Computed values

At the DFT (PBE) level, RhNi₂Al₆ (C2/m) (15 GPa) shows a cell volume per atom of 14 A^3/atom.